Simulation summary

crystal & system & functional & remark & stable charge state q at E$_F$ = E$_V$ (4H-SiC) [e] & most stable charge state when E$_F$ lies at the CBM of 4H-SiC [e] \\
\hline
Si dangling bond (backed by three O) with added O near the interface of SiO2 on the polar faces of 4H-SiC & depth 4.6 Å in a-SiO$_2$ from interface 1, on Si-face 4H-SiC (0001) & r2SCAN meta-GGA & one site in one model; shallow levels aren't counted; a lower structure may be missing; the passivant also bonds to other atoms & 0.00 & -1 \\